Simulation summary

Calculations on the etch step (*Si)3Si(OH) + H2O(g) + H2O(g) → (*Si)2Si(OH)2 + *SiH + H2O(g) (H2O breaking the Si-Si back bond, with a second H2O as the proton's relay) on slab of Si(111) whose top-layer atoms are each capped with one H (1.15 nm² cell) with HSE06-D3(BJ)//r2SCAN+rVV10 (remark: its k-points omit Γ, so the gap may be too wide) yield a theoretical gap of the thin slab with its surface states (before the step) of 1.84 eV, a highest occupied level of the slab (before the step, relative to vacuum) of -5.22 eV, a lowest unoccupied level of the slab (before the step, relative to vacuum) of -3.37 eV, a theoretical gap of the thin slab with its surface states (at the transition state) of 1.75 eV, a theoretical gap of the thin slab with its surface states (after the step, with any gaseous product gone) of 1.90 eV and a highest occupied level of the slab (after the step, with any gaseous product gone, relative to vacuum) of -5.28 eV.
Calculations on the etch step (*O)2TiF2 + HF(g) → (*O)TiF3 + *OH (HF breaking the Ti-O back bond; once the site has reacted with 1 HF; Ti in place of the reacting Si atom; the site also has a dative bond to *OH) on OH-terminated SiO2(101) (α-cristobalite, single silanols, 4.9 OH nm⁻²) (1.63 nm² cell) with HSE06-D3(BJ)//r2SCAN+rVV10 yield a theoretical gap of the thin slab with its surface states (before the step) of 6.01 eV, a highest occupied level of the slab (before the step, relative to vacuum) of -9.24 eV, a lowest unoccupied level of the slab (before the step, relative to vacuum) of -3.23 eV and a theoretical gap of the thin slab with its surface states (with the products adsorbed) of 5.18 eV.